compound & case & method & remark & quadrupole coupling C_Q of ⁶⁷Zn [MHz] & field-gradient asymmetry η \\
\hline
amorphous InGaZnO4 of low density (5.53 g/cm³) & Zn atom (bonded to 4 O; 2.93 Å from the defect) at an O vacancy holding two H (charge 0; as two H on metals; the missing O was bonded to 1 In and 2 Ga; nearest metals Ga at 1.6 Å, In at 2.2 Å, Ga at 2.5 Å, Zn at 2.9 Å and Ga at 3.6 Å) & r2SCAN & such values missed their lab check; a learned potential made the glass; the sign means little, as η is near 1 & -12.7 & 1 \\